First-principles data

Crystal & Space group & Functional & Remark & ΔE$_f$ [eV/atom] \\
\hline
Hf$_2$ReCo$_3$ & P6$_3$/mmc & TM & doubtful: it includes the strain energy of another functional's geometry & -0.38 \\